First-principles data

| Compound | Symmetry | Functional | B_0 [GPa] | experiment |
|---|---|---|---|---|
| Ba1 Mn2 O3 | Immm | r2SCAN+U | 113 | - |
| Cu3 O8 Ta2 | P-1 | r2SCAN meta-GGA | 126 | - |
| InO | R-3m | DFT (PBEsol) | 113 | - |
| S1 Se1 Si1 | Pna2_1 | r2SCAN meta-GGA | 26 | - |
| RaCdSiS4 | Ama2 | r2SCAN+rVV10 | 37 | - |
| In1 S1 | R3m | r2SCAN meta-GGA | 22 | - |
| In1 La1 N2 | I-42d | r2SCAN meta-GGA | 107 | - |
| Ni1 S1 | Fm-3m | r2SCAN meta-GGA | 111 | Ni1 S1 (NiAs type, P63/mmc): bulk modulus 156 GPa (diamond-anvil powder XRD) |